[PBE0-D3(BJ)] gas-phase reaction GaMe2(OiPr) + HF → GaMe2F + iPrOH (remark: not checked against measurements): reaction enthalpy at 298 K = -36.8 kJ mol⁻¹, entropy of reaction at 298 K and 1 bar = 32 J/(mol K)
[PW6B95-D3(BJ)//ωB97X-D3(BJ)] gas-phase reaction MoH2Cp2 + Si(O)(OSiH3)2 → MoH(OSiH(OSiH3)2)Cp2, second reactant: a molecular model of a silanone, which is an Si=O; surface modeled: silica (remark: not checked against measurements): enthalpy of reaction at 298 K = -207.9 kJ mol⁻¹
[optB88-vdW//PBE0-D3(BJ)] gas-phase reaction AlH(CH3)I → AlH(CH3) + I (remark: not checked against measurements): reaction enthalpy at 298 K = 338.8 kJ mol⁻¹
[PBE0-D3(BJ)//ωB97X-D3(BJ)] the gas-phase oxygen transfer MoCp2 + N2O → MoOCp2 + N2 (remark: the same calculation in ωB97M-V missed its lab check on transition metals' reaction enthalpies): enthalpy of reaction at 298 K = -303.3 kJ mol⁻¹
[r2SCAN-D4//PBE0-D3(BJ)] the gas-phase reaction SnCl3(NEtMe) → SnCl3(NHMe) + C2H4 (remark: not checked against measurements): reaction enthalpy at 298 K = 87.5 kJ mol⁻¹
[PW6B95-D3(BJ)//ωB97X-D3(BJ)] gas-phase reaction Hf(N(CH3)2)3Cp + cyclo[NHSiH2NHSiH2] → Hf(cyclo[NSiH2NHSiH2])(N(CH3)2)3 + CpH, second reactant: a molecular model of a silazane ring of two Si; surface modeled: silicon nitride (remark: not checked against measurements; a structure keeps a stray imaginary mode): enthalpy of reaction at 298 K = 54.1 kJ mol⁻¹
[ωB97M(2)//PBE0-D3(BJ)] the gas-phase reaction SnCl3(OMe) → SnHCl3 + HCHO (remark: not checked against measurements): reaction enthalpy at 298 K = 104.5 kJ mol⁻¹
[CCSD(T)//PBE0-D3(BJ)] gas-phase reaction Ir(EtCp)(C2H4)2 + H2 → IrH(C2H4)2 + EtCpH (remark: not checked against measurements): reaction enthalpy at 298 K = 202.7 kJ mol⁻¹
[ωB97M(2)//PBE0-D3(BJ)] gas-phase reaction Ti(NiPr2)4 → TiH(NiPr2)3 + iPrN=CMe2 (remark: not checked against measurements): reaction enthalpy at 298 K = 118.6 kJ mol⁻¹
[r2SCAN-D4//ωB97X-D3(BJ)] gas-phase reaction Ru(chd)(CO)2 + HOSiH2OSiH2OH → RuH(OSiH2OSiH2OH)(chd)(CO)2, second reactant: a molecular model of a pair of neighbouring silanols; surface modeled: silica; chd: 1,3-cyclohexadiene (remark: not checked against measurements; the new group bends back onto the metal, which a surface may not allow): enthalpy of reaction at 298 K = -57.0 kJ mol⁻¹
[ωB97M(2)//PBE0-D3(BJ)] gas-phase reaction CH3CHCHCCH → CH3CHCCCH + H (remark: not checked against measurements): reaction enthalpy at 298 K = 432.4 kJ mol⁻¹
[CCSD(T)//ωB97X-D3(BJ)] gas-phase ligand-exchange reaction MoOF4 + AlCl3 → MoOClF3 + AlCl2F (remark: not checked against measurements): enthalpy of reaction at 298 K = -11.5 kJ mol⁻¹
[r2SCAN+rVV10//PBE0-D3(BJ)] gas-phase reaction CH3C(O)CHO → CH3CO + HCO (remark: not checked against measurements): reaction enthalpy at 298 K = 282.9 kJ mol⁻¹
[CCSD(T)//PBE0-D3(BJ)] the gas-phase reaction Pt(MeCp)Me3 + H2 → PtHMe3 + MeCpH (remark: not checked against measurements; a species has a lower, rearranged form): reaction enthalpy at 298 K = 175.3 kJ mol⁻¹
[PBE0-D3(BJ)] gas-phase reaction BH2(NEtMe) → BH3 + MeN=CHMe (remark: not checked against measurements): reaction enthalpy at 298 K = 249.6 kJ mol⁻¹, entropy of reaction at 298 K and 1 bar = 151 J/(mol K)
[ωB97M(2)//PBE0-D3(BJ)] the gas-phase reaction CH2CHCHCHCCH → CH2CHCHCCCH + H (remark: not checked against measurements): reaction enthalpy at 298 K = 432.3 kJ mol⁻¹
[PBE0-D3(BJ)] gas-phase reaction Ti(iPr)(OMe)3 → TiH(OMe)3 + propene (remark: not checked against measurements): reaction enthalpy at 298 K = 123.5 kJ mol⁻¹, entropy of reaction at 298 K and 1 bar = 162 J/(mol K)
[PW6B95-D3(BJ)//ωB97X-D3(BJ)] the gas-phase abstraction Ir(MeCp)(chd) + OH → Ir(cyclo[CH2CHCHCHCHCH])(MeCp) + H2O, chd: 1,3-cyclohexadiene (remark: the same calculation in ωB97M-V missed its lab check on transition metals' reaction enthalpies): enthalpy of reaction at 298 K = -120.5 kJ mol⁻¹
[ωB97M-V//ωB97X-D3(BJ)] gas-phase protolysis Ru(C2H5)Cp(CO)2 + HI → Ru(C2H5)I(CO)2 + CpH (remark: this method missed its lab check on transition metals' reaction enthalpies): enthalpy of reaction at 298 K = 82.8 kJ mol⁻¹, reaction free energy ΔG at 100 °C and 1 bar = 68.2 kJ mol⁻¹, reaction free energy ΔG at 200 °C and 1 bar = 64.4 kJ mol⁻¹, reaction free energy ΔG at 300 °C and 1 bar = 60.7 kJ mol⁻¹, reaction free energy ΔG at 400 °C and 1 bar = 57.1 kJ mol⁻¹
[r2SCAN-D4//ωB97X-D3(BJ)] gas-phase oxidative addition Ir(C2H4)Cp + CH3OH → IrH(C2H4)(CH3O)Cp (remark: the same calculation in ωB97M-V missed its lab check on transition metals' reaction enthalpies): enthalpy of reaction at 298 K = -108.7 kJ mol⁻¹
[PW6B95-D3(BJ)//ωB97X-D3(BJ)] the gas-phase reaction Al(CH3CH(CH3)O)(CH3)2 + B(OH)(OSiH3)2 → Al(OB(OSiH3)2)(CH3)2 + CH3CH(CH3)OH, second reactant: a molecular model of boron's hydroxyl; surface modeled: silica (remark: not checked against measurements; the pair has a much lower bound form, so the molecule may stay on the site instead; the new group bends back onto the metal, which a surface may not allow): enthalpy of reaction at 298 K = -17.9 kJ mol⁻¹
[r2SCAN-D4//PBE0-D3(BJ)] gas-phase reaction Rh(C2H4)2(acac) → Rh(C2H4)(acac) + C2H4, acac: acetylacetonate (remark: not checked against measurements): reaction enthalpy at 298 K = 190.0 kJ mol⁻¹
[RPBE//PBE0-D3(BJ)] gas-phase reaction SiBr3N(CH3)2 → CH3NCH2 + SiHBr3 (remark: not checked against measurements): reaction enthalpy at 298 K = 111.2 kJ mol⁻¹
[r2SCAN-D4//PBE0-D3(BJ)] gas-phase reaction Sn(NEtMe)4 + H2S → Sn(NEtMe)3(SH) + HNEtMe (remark: not checked against measurements): reaction enthalpy at 298 K = -70.3 kJ mol⁻¹